CdRhH6 in R-3, #148
functional: GGA-PBEsol
DOS near EF (about ±0.2 eV): 0.104 states/eV per atom

Co3AgAl4 in P4/mmm, at 3 GPa
functional: HLE17
DOS near EF (about ±0.2 eV): 0.502 states/eV per atom

BaMgIn3 in I-4m2, +1.5% uniaxial strain along [100], other dimensions held
functional: GGA-PBEsol
DOS near EF (about ±0.2 eV): 0.332 states/eV per atom
strain energy: 0.948 meV atom⁻¹
applied uniaxial stress (σ > 0 for tension): 1.022 GPa

Co2NiPt2 in R3m, #160, at the lattice parameters of Co2NiAl2
functional: GGA-PBEsol
DOS near EF (about ±0.2 eV): 1.695 states/eV per atom
degree of spin polarisation around EF: -56.84 %
elastic stiffness constant C11: 544.2 GPa
elastic stiffness constant C12: 328.3 GPa
elastic stiffness constant C13: 242.8 GPa
elastic stiffness constant C33: 501.5 GPa

SrPdS2O in Cmcm, #63
functional: HSE
DOS near EF (about ±0.2 eV): 0.308 states/eV per atom

Hf3Cr2C2N3 in I4mm, #107
functional: LDA
DOS near EF (about ±0.2 eV): 0.406 states/eV per atom
degree of spin polarisation around EF: 44.74 %
maximum local spin moment: 2.834 μ_B

Mn4Ir2Co in R-3m, #166, at the lattice parameters of Ti4Ir2Co
functional: r²SCAN
DOS near EF (about ±0.2 eV): 1.147 states/eV per atom
degree of spin polarisation around EF: -18.98 %
maximum local spin moment: 3.999 μ_B

Sr2MnReO6 in Fm-3m, #225, at a pressure of 4 GPa
functional: AM05
remark: doubtful
DOS near EF (about ±0.2 eV): 0.380 states/eV per atom
degree of spin polarisation around EF: -17.46 %
maximum local spin moment: 2.704 μ_B

Mn2Al3Ga3 in C222
functional: HSE
DOS near EF (about ±0.2 eV): 0.330 states/eV per atom
degree of spin polarisation around EF: -8.52 %
maximum local spin moment: 3.576 μ_B

Y3RhZn2 in P4/mmm, #123
functional: MS-B86bl
remark: doubtful
DOS near EF (about ±0.2 eV): 0.729 states/eV per atom

Sr3Cd2SnGe in Imm2, #44
functional: GGA-PBEsol
DOS near EF (about ±0.2 eV): 0.639 states/eV per atom

nickel disilicide in C2/m, #12, at the lattice parameters of PtSi2
functional: GGA-PBEsol
DOS near EF (about ±0.2 eV): 0.329 states/eV per atom

vanadium(IV) telluride in R3m, #160, at a pressure of 0.5 GPa
functional: HSE06+D3(BJ)
DOS near EF (about ±0.2 eV): 0.121 states/eV per atom
degree of spin polarisation around EF: 92.38 %
maximum local spin moment: 1.453 μ_B

Ta3WC4 in Pm-3m, #221
functional: HSE
DOS near EF (about ±0.2 eV): 0.281 states/eV per atom

D0a NbNi3
functional: BEEF-vdW
DOS near EF (about ±0.2 eV): 0.650 states/eV per atom

Au3CuIn2 in P3m1
functional: optB88-vdW
DOS near EF (about ±0.2 eV): 0.325 states/eV per atom

NiAs-type zirconium monotelluride
functional: r²SCAN
DOS near EF (about ±0.2 eV): 0.383 states/eV per atom
total energy with respect to the I41md structure: 68.86 meV atom⁻¹

Mo3Ga2 in P4/mbm, #127, at the lattice parameters of Mo3Al2
functional: LAK
DOS near EF (about ±0.2 eV): 0.687 states/eV per atom

MnPdP in P-62m, #189, ↑↑↓
functional: LDA
DOS near EF (about ±0.2 eV): 0.741 states/eV per atom
degree of spin polarisation around EF: -5.25 %
maximum local spin moment: 2.598 μ_B
energy difference ΔE with respect to the FM-initialised solution: 67.56 meV per Mn atom

Nb2VAu2 in I4/mmm, #139
functional: GGA-PBEsol
DOS near EF (about ±0.2 eV): 0.749 states/eV per atom
Voigt–Reuss–Hill shear modulus: 48.51 GPa
VRH Young's modulus: 134.6 GPa
elastic stiffness constant C11: 254.0 GPa
elastic stiffness constant C12: 171.3 GPa
elastic stiffness constant C13: 169.2 GPa

TlAs2 in P6/mmm
functional: GGA-PBEsol
DOS near EF (about ±0.2 eV): 0.440 states/eV per atom
average band velocity magnitude at EF: 10.27 10⁵ m/s

MgSc2Ir in P4/mmm, #123, (110)-plane biaxial strain: +0.5%
functional: LDA (VWN)
DOS near EF (about ±0.2 eV): 0.651 states/eV per atom
average band velocity magnitude at EF: 3.770 10⁵ m/s

Pt2SeS in P4/mmm, #123
functional: TPSS
DOS near EF (about ±0.2 eV): 0.505 states/eV per atom
average band velocity magnitude at EF: 10.53 10⁵ m/s

Hf6AlGaN in F-43m, #216, at the lattice parameters of Hf6InGaN
functional: LAK
DOS near EF (about ±0.2 eV): 0.795 states/eV per atom